DFT results

DFT-PBE predicts that Co2Fe4NiPt (C2/m, No. 12) has an electronic DOS in a window of about ±0.2 eV centered on the Fermi energy of 0.884 states/eV per atom, a spin polarization around the Fermi energy of -62.09 % and a max. atomic spin moment ms of 2.659 μ_B.
RPBE predicts that a freestanding sheet of MoReS4 has an electronic DOS in a window of about ±0.2 eV centered on the Fermi energy of 0.596 states/eV per atom.
PBE+D3(BJ) predicts that STaTe (P-6m2, No. 187) (remark: doubtful) has an electronic DOS in a window of about ±0.2 eV centered on the Fermi energy of 1.114 states/eV per atom.
DFT-PBE predicts that L10 AuCu (at p = 3 GPa) has an electronic DOS in a window of about ±0.2 eV centered on the Fermi energy of 0.309 states/eV per atom, a direction-averaged Drude plasma frequency of 8.293 eV, a bare in-plane plasma frequency ωp,ab of 8.329 eV, a free-carrier plasma energy in the c direction of 8.220 eV, a bulk resistivity × MFP, directional mean of 8.276 10⁻¹⁶ Ω m² and an ab-plane ρ × λ of 7.932 10⁻¹⁶ Ω m².